According to rVV10, a substitutional Ag impurity at the Mg site (Ag_Mg) (6-fold site) in CaMg4Rh (Pmma) (1 out of 16) (remark: doubtful: it includes the strain energy of another functional's geometry) has a substitutional energy of 0.01 eV.

At the r²SCAN level, a substitutional Cl impurity at the Se site (Cl_Se) in Cd3MgSe2Te2 (Amm2) (1 out of 8) shows a lattice parameter a of 4.527 Å, a cell length b of 8.987 Å, a lattice constant c of 12.53 Å, a doped-site bond distance d_avg, averaged over the 4 nearest neighbours of 2.847 Å and a relative change in volume per atom of 1.386 %.

According to r²SCAN+D3(BJ), Al2ClITe2 (Cm) has a lattice parameter a of 15.80 Å, a cell length b of 4.085 Å and a lattice constant c of 6.466 Å.

According to GGA-PBEsol, the (100) CoCu2Pt surface (I-4m2) (7.4 Å thick film) has a surface formation energy of 2.09 J/m2.

According to GGA-PBEsol, a neutral O monovacancy (V_O) in AcCuO6Te (P312) (supercell size: 27 atoms, reference: pure elements) (remark: doubtful: two programs disagree under PBEsol) has an E_f of 2.03 eV.

At the GGA-PBEsol level, Zr substituting for Hf in MgHf2Ni9 (P4/mmm) (1 in 8) shows a lattice parameter a of 3.664 Å, a lattice constant c of 10.89 Å, a doped-site bond distance d_avg, averaged over the 12 nearest neighbours of 2.601 Å and a relative change in volume per atom of 0.128 %.

At the GGA-PBEsol level, a neutral Hf monovacancy (V_Hf) (site 2 of 2) in Hf3N6Nb2Zr (P-6m2) (supercell size: 48 atoms, reference: pure elements) shows an E_f of 3.66 eV.

At the r²SCAN level, the (001) Ir2NiO6 surface (P42/mnm) (4.6 Å thick film) (remark: doubtful: it includes the strain energy of another functional's geometry) shows a surface formation energy of 2.92 J/m2.